DFT results

## Na$_{2}$YBiTe$_{3}$Se (Pm)
LDA results
remark: doubtful
electron effective mass: 0.19 m_e

## Cs$_{3}$Ag$_{3}$Sb$_{2}$ (R-3m)
r2SCAN results
electron effective mass: 0.42 m_e